crystal & system & functional & remark & result \\
\hline
PtSSe(S-Pt-Se)/ZrS2 in AbC AbC stacking, PtSSe on top and its atoms listed from the bottom & stacking sequence read from the bottom up, capital letters denote anions, lattice-matched by strain & r2SCAN+rVV10 & not checked against measurements & interlayer gap Δz between the interfacial atomic planes 2.874 angstrom; electrostatic potential jump from the vacuum below to the vacuum above 631.0 mV; wavenumber of the rigid-layer shear mode 21.8 1/cm; LB mode frequency (rigid-layer approximation) 34.1 1/cm; Δn_e transferred from the lower to the upper layer 3.43 ×10¹² cm⁻² \\
bilayer of PtSSe (S-Pt-Se from the bottom) in AbC AcB stacking & sites labeled bottom to top, uppercase for anions and lowercase for cations & r2SCAN+rVV10 & - & interlayer gap Δz between the interfacial atomic planes 2.966 angstrom; wavenumber of the rigid-layer shear mode 16.8 1/cm; LB mode frequency (rigid-layer approximation) 26.8 1/cm \\
van der Waals bilayer of WSSe in AbA BcB registry with the S sides of its two S-W-Se layers facing each other & with -2% biaxial strain applied, stacking notation starts at the bottom, capitals mark anions & rev-vdW-DF2 & not checked against measurements; sensitive to the choice of valence shells & interlayer gap Δz between the interfacial atomic planes 3.035 angstrom \\
HfS2/CuBiP2S6 heterostructure (monolayer on polar monolayer) & √3×√3-on-1×1 heterostructure, rotation angle θ = 30°, misfit strain in the polar layer, which is polarized away from the HfS2 on its Cu-free side & optB86b-vdW & not checked against measurements & interlayer gap Δz between the interfacial atomic planes 3.040 angstrom; electrostatic potential step ΔV (upper minus lower vacuum) -0.340 V \\
a bilayer of GaSe-type Ga2SeTe (Se-Ga-Ga-Te from the bottom) on ZrSe2 in AbC AccA stacking & sites lettered from the bottom, anions in capitals, strained to a common lattice & rev-vdW-DF2 & not checked against measurements; rough, as the gap is nearly or fully closed; sensitive to the choice of valence shells & interlayer gap Δz between the interfacial atomic planes 3.098 angstrom \\
bilayer of ZrSSe (S-Zr-Se from the bottom) on ZrSSe (Se-Zr-S from the bottom) in AcB CaB stacking & sites labeled bottom to top, uppercase for anions and lowercase for cations & LDA & not checked against measurements & interlayer gap Δz between the interfacial atomic planes 2.863 angstrom; electrostatic potential jump from the vacuum below to the vacuum above -31.3 mV; wavenumber of the rigid-layer shear mode 13.6 1/cm; LB mode frequency (rigid-layer approximation) 36.3 1/cm; V_top − V_bottom (mean electrostatic potential at each layer's atoms) -22.5 mV \\
bilayer of H-MoSeTe (Te-Mo-Se from the bottom) on H-MoSeTe (Se-Mo-Te from the bottom) in AbA BaB stacking & sites labeled bottom to top, uppercase for anions and lowercase for cations & LDA & not checked against measurements & interlayer gap Δz between the interfacial atomic planes 3.339 angstrom; wavenumber of the rigid-layer shear mode 22.5 1/cm; LB mode frequency (rigid-layer approximation) 29.2 1/cm \\
a parallel bilayer of GaSe-type AlS on HfS2 in AbC AbbA stacking & sites lettered from the bottom, anions in capitals, strained to a common lattice & r2SCAN+rVV10 & not checked against measurements & interlayer gap Δz between the interfacial atomic planes 3.108 angstrom; electrostatic potential jump from the vacuum below to the vacuum above 74.9 mV; wavenumber of the rigid-layer shear mode 19.1 1/cm; LB mode frequency (rigid-layer approximation) 36.7 1/cm; Δn_e transferred from the lower to the upper layer -1.77 ×10¹² cm⁻² \\
monolayer CdCl2 on monolayer ZrSe2 (parallel, AbC AbC stacking) & stacking sequence read from the bottom up, capital letters denote anions, lattice-matched by strain & LDA & not checked against measurements & interlayer gap Δz between the interfacial atomic planes 2.879 angstrom; electrostatic potential jump from the vacuum below to the vacuum above 97.8 mV; wavenumber of the rigid-layer shear mode 17.5 1/cm; LB mode frequency (rigid-layer approximation) 33.2 1/cm \\
In2SeTe (GaSe structure) bilayer, AbbA BccB, layers ordered Te-In-In-Se then Se-In-In-Te going up & sites labeled bottom to top, uppercase for anions and lowercase for cations & optB86b-vdW & not checked against measurements; sensitive to the choice of valence shells & interlayer gap Δz between the interfacial atomic planes 2.919 angstrom \\
a bilayer of GaSe-type Ga2SSe (Se-Ga-Ga-S from the bottom) on SnS2 in AbC AbbA stacking & sites lettered from the bottom, anions in capitals, strained to a common lattice & r2SCAN+rVV10 & not checked against measurements & interlayer gap Δz between the interfacial atomic planes 3.185 angstrom; electrostatic potential jump from the vacuum below to the vacuum above -167.8 mV; wavenumber of the rigid-layer shear mode 16.1 1/cm; LB mode frequency (rigid-layer approximation) 28.6 1/cm; Δn_e transferred from the lower to the upper layer -1.67 ×10¹² cm⁻² \\
a bilayer of H-WSTe (Te-W-S from the bottom) on H-WSTe (S-W-Te from the bottom) in AbA BcB stacking & sites lettered from the bottom, anions in capitals & r2SCAN+rVV10 & not checked against measurements & interlayer gap Δz between the interfacial atomic planes 3.731 angstrom; electrostatic potential jump from the vacuum below to the vacuum above -17.2 mV; wavenumber of the rigid-layer shear mode 12.4 1/cm; LB mode frequency (rigid-layer approximation) 23.2 1/cm; splitting between the two highest valence bands at K 35 meV; V_top − V_bottom (mean electrostatic potential at each layer's atoms) -14.5 mV \\
double-layer WSi2N4 with no interlayer rotation and AbBcBbA BcCaCcB stacking order & with +2% biaxial strain applied, stacking notation starts at the bottom, capitals mark anions & r2SCAN+rVV10 & not checked against measurements & interlayer gap Δz between the interfacial atomic planes 2.989 angstrom; electrostatic potential jump from the vacuum below to the vacuum above 165.2 mV; wavenumber of the rigid-layer shear mode 16.5 1/cm; LB mode frequency (rigid-layer approximation) 28.6 1/cm; V_top − V_bottom (mean electrostatic potential at each layer's atoms) 161.2 mV; Δn_e transferred from the lower to the upper layer -3.38 ×10¹² cm⁻² \\
antiparallel bilayer of H-WTe2 on SnS2 in AbC AcA stacking & stacking sequence read from the bottom up, capital letters denote anions, lattice-matched by strain & r2SCAN+rVV10 & not checked against measurements; rough, as the gap is nearly or fully closed & interlayer gap Δz between the interfacial atomic planes 3.260 angstrom; electrostatic potential jump from the vacuum below to the vacuum above 197.8 mV; wavenumber of the rigid-layer shear mode 18.0 1/cm; LB mode frequency (rigid-layer approximation) 28.2 1/cm; Δn_e transferred from the lower to the upper layer -7.27 ×10¹² cm⁻² \\
HfSSe(S-Hf-Se)/SnS2 in AbC AbC stacking, HfSSe on top and its atoms listed from the bottom & stacking sequence read from the bottom up, capital letters denote anions, lattice-matched by strain & LDA & not checked against measurements & interlayer gap Δz between the interfacial atomic planes 2.797 angstrom; electrostatic potential jump from the vacuum below to the vacuum above 44.2 mV; wavenumber of the rigid-layer shear mode 18.7 1/cm; LB mode frequency (rigid-layer approximation) 34.1 1/cm \\
bilayer of GaSe-type GaInS2 (S-Ga-In-S from the bottom) in AbbA BccB stacking & sites labeled bottom to top, uppercase for anions and lowercase for cations & rev-vdW-DF2 & not checked against measurements & interlayer gap Δz between the interfacial atomic planes 3.012 angstrom; electrostatic potential jump from the vacuum below to the vacuum above -646.4 mV; wavenumber of the rigid-layer shear mode 15.9 1/cm; LB mode frequency (rigid-layer approximation) 28.2 1/cm \\
bilayer CaBr2 with CdI2-type layers stacked antiparallel in AbC AcB order & sites labeled bottom to top, uppercase for anions and lowercase for cations & r2SCAN+rVV10 & - & interlayer gap Δz between the interfacial atomic planes 3.152 angstrom; wavenumber of the rigid-layer shear mode 15.5 1/cm; LB mode frequency (rigid-layer approximation) 29.5 1/cm \\
SnSSe(S-Sn-Se)/HfSe2 in AbC AbC stacking, SnSSe on top and its atoms listed from the bottom & stacking sequence read from the bottom up, capital letters denote anions, lattice-matched by strain & r2SCAN+rVV10 & not checked against measurements & interlayer gap Δz between the interfacial atomic planes 3.041 angstrom; electrostatic potential jump from the vacuum below to the vacuum above 229.3 mV; wavenumber of the rigid-layer shear mode 16.4 1/cm; LB mode frequency (rigid-layer approximation) 28.1 1/cm; Δn_e transferred from the lower to the upper layer 2.97 ×10¹² cm⁻² \\
a bilayer of SnSSe (S-Sn-Se from the bottom) in AbC AbC stacking & sites lettered from the bottom, anions in capitals & r2SCAN+rVV10 & - & interlayer gap Δz between the interfacial atomic planes 3.085 angstrom; wavenumber of the rigid-layer shear mode 17.4 1/cm; LB mode frequency (rigid-layer approximation) 28.1 1/cm \\
AlS monolayer with the GaSe structure on polar monolayer Ga2S3 with the α-In2Se3 structure & 1×1-on-1×1 cell matching, polar layer strained to fit, polarization pointing away from the AlS overlayer (GaSe type) on its sixfold side & rev-vdW-DF2 & not checked against measurements & interlayer gap Δz between the interfacial atomic planes 3.120 angstrom; electrostatic potential step ΔV (upper minus lower vacuum) -1.376 V \\
bilayer of GaSe-type GaInS2 (S-In-Ga-S from the bottom) on GaSe in AbbA BccB stacking & stacking sequence read from the bottom up, capital letters denote anions, lattice-matched by strain & LDA & not checked against measurements & interlayer gap Δz between the interfacial atomic planes 2.981 angstrom; electrostatic potential jump from the vacuum below to the vacuum above 260.5 mV; wavenumber of the rigid-layer shear mode 14.8 1/cm; LB mode frequency (rigid-layer approximation) 26.8 1/cm \\
a bilayer of BiTeI (Te-Bi-I from the bottom) in AbC AbC stacking & sites lettered from the bottom, anions in capitals & optB86b-vdW & not checked against measurements; sensitive to the choice of valence shells & interlayer gap Δz between the interfacial atomic planes 3.165 angstrom \\
a parallel bilayer of Sb2Te3 in AbCaB CaBcA stacking & sites lettered from the bottom, anions in capitals & LDA & not checked against measurements & interlayer gap Δz between the interfacial atomic planes 2.568 angstrom; wavenumber of the rigid-layer shear mode 20.6 1/cm; LB mode frequency (rigid-layer approximation) 26.5 1/cm \\
bilayer of GaSe-type Ga2SeTe (Se-Ga-Ga-Te from the bottom) in AbbA BccB stacking & sites labeled bottom to top, uppercase for anions and lowercase for cations & r2SCAN+rVV10 & - & interlayer gap Δz between the interfacial atomic planes 3.400 angstrom; wavenumber of the rigid-layer shear mode 12.9 1/cm; LB mode frequency (rigid-layer approximation) 22.6 1/cm \\